Simulation summary

## InAs, Si interstitial (Si_i), charge +2
PBEsol results
radial distance R of the 4 nearest As atoms from Si: 2.59 Å
radial distance R of the 6 nearest In atoms from Si: 3.21 Å

## low quartz (SiO2), Pd interstitial (Pd_i)
r2SCAN results
remark: the spin is unsure; a lower state may be missing
local magnetic moment on the Pd atom in charge state +1, within its PAW sphere: 0.84 μ_B
local magnetic moment on the Pd atom in charge state -1, within its PAW sphere: 0.28 μ_B

## interstitial H in non-crystalline Ga-Zn oxide of metal ratio Ga:Zn = 1:1, 162-atom sample no. 4, Fermi level at the conduction band minimum, against ½H2
HSE06 results
remark: a learned potential made the glass; not checked against measurements
E_form (q = +1, most stable site): -0.37 eV
formation energy at the energetically preferred site for net charge -1, taking only the hydride form for the -1 state: 0.13 eV

## AlH2(Me-amd) adsorbed on Al-terminated RuAl(100), Me-amd: N,N'-dimethylacetamidinate
RPBE//rev-vdW-DF2 results
remark: the same calculation in rev-vdW-DF2 missed its lab check on binding energies
adsorption Gibbs free energy ΔG_ads(T, p) at T = 200 °C and p = 10 Pa, harmonic approximation: 0.28 eV
adsorption Gibbs free energy ΔG_ads(T, p) at T = 300 °C and p = 10 Pa, harmonic approximation: 0.60 eV
adsorption Gibbs free energy ΔG_ads(T, p) at T = 400 °C and p = 10 Pa, harmonic approximation: 0.92 eV

## amorphous InGaZnO4, O atom (bonded to 1 Ga and 3 Zn at 1.84 to 2.14 Å), defect-free, quenched sample 3
r2SCAN with semicore states results
remark: such values missed their lab check; a learned potential made the glass
oxygen-17 quadrupolar coupling C_Q: -3.90 MHz

## zinc-blende AlP (space group F-43m, #216), Sn-on-P substitution (SnP), charge -1
HSE06 results
radial distance R of the 4 nearest Al atoms from Sn: 2.52 Å
radial force constant kr between Sn and each of its 4 nearest Al neighbours: 8.3 eV/Å²

## reaction MoH2Cp2* → MoH2(Cp)* + (Cp)* on Mo(110) precovered with 1.7 (Cp) per nm², 1.75 nm² cell
harmonic transition-state theory on optB88-vdW//rev-vdW-DF2 results
remark: the same calculation in rev-vdW-DF2 missed its lab check on clean surfaces' barriers; the barrier may be far too high, as the path may not begin at the reactant's lowest pose; may be too fast, as any rise to the separated fragments isn't counted
log10 kf(200 °C) in s⁻¹: 3.1
log10 kf(300 °C) in s⁻¹: 4.8
log10 kf(400 °C) in s⁻¹: 6.1
log10 of the reactive sticking coefficient at 300 °C, neglecting site blocking by the layer: 0.0

## wz-AlN:Mg,Zr with 8.33% Mg and 8.33% Zr as percentages of all cation sites, (0001) film at -3% biaxial strain, one quasi-random Al40Mg4Zr4N48 cell, single domain
LDA results
remark: not checked against measurements
e33 piezoelectric coefficient: 1.43 C m⁻²
e31 piezoelectric coefficient: -0.87 C m⁻²
e15 piezoelectric coefficient: -0.62 C m⁻²
piezoelectric modulus e31,f of a laterally clamped film: -1.36 C m⁻²